DFT results

## Cd2GeTe4 (I-42m, No. 121)
PBEsol results
remark: without LO-TO splitting
maximum zone-center phonon frequency (no LO-TO splitting): 228 cm-1

## MgTiFe4 (F-43m, No. 216)
EAM (force field) results
remark: without LO-TO splitting
maximum zone-center phonon frequency (no LO-TO splitting): 370 cm-1